Within HSE, the complex formed by a N monovacancy and a Ca atom occupying an Al lattice site in wurtzite aluminum nitride (#186) (charge -1, spin 1/2, about C1 symmetry, nucleus: N with 4 Al at 1.87 to 1.93 Å, 4.84 Å from the atom with the most spin) is found to have an isotropic part of the nitrogen-14 hyperfine tensor of 19.3 MHz, an axial part b of the ¹⁴N hyperfine interaction (A∥ = a_iso + 2b) of 1.64 MHz, a ¹⁴N nuclear quadrupole coupling constant of 0.17 MHz, an electric field gradient asymmetry parameter of 0.69, an integrated spin magnetization in the atom's Voronoi volume of 0.041 electrons and a l = 0 projected spin population in the atom's PAW sphere of 0.006 electrons.